crystal  space group  case  theory  remark  top zone-centre optical mode [1/cm]
Sn2PbSi  P-4m2  -  PBEsol  without LO-TO splitting  302
ScCuS2  P3m1  -  PBEsol  without LO-TO splitting  371
NiSi2  Fm-3m  -  PBEsol  without LO-TO splitting  330
TiW  Cmmm  +0.8% isotropic strain within the (010) plane  PBE  without LO-TO splitting  225
AgP2  P21/c  -  PW91  without LO-TO splitting  458
ordered Hf0.5Ti0.5C  P4/mmm  -  PBE  without LO-TO splitting  636
VNiSi  F-43m  -  PET-OMat-S (machine-learned potential)  without LO-TO splitting  335
Zr2Hf3N5  I4/mmm  -  PET-OMat-S (machine-learned potential)  without LO-TO splitting  510
SnZn2SeTe2  Cm  -  MACE-MPA-0 (machine-learned potential)  without LO-TO splitting  182
Cd2AsCl  P3m1  +2.4% isotropic strain within the (0001) plane  PET-OMAD-S+D3(BJ) (machine-learned potential)  doubtful: it relaxed to a cell whose proportions differ from the given one's by over 8%; without LO-TO splitting  212
ordered In0.5Ga0.5As0.5P0.5  Pmm2  -  LDA  without LO-TO splitting  329
InAlN2  C2/m  -  PBEsol  without LO-TO splitting  683